{"compound": "AlN(0001) with 3/4 ML of F (1 ML = one per top-layer Al atom)", "system": "Al atom (bonded to 2 C and Cl, and to F of the surface) of intact adsorbed AlMe2Cl, adsorbate coverage of 1.00 per nm²", "method": "HSE06 ΔSCF on r2SCAN+rVV10 geometries", "remark": "not checked against measurements; the slab has an unscreened polarization field; at best metastable, as a reacted form is lower; a bond of the surface opens", "core-level Al 2p3/2 binding-energy shift (relative to Al bonded to 2 C and Cl in gaseous AlMe2Cl) [eV]": 0.75}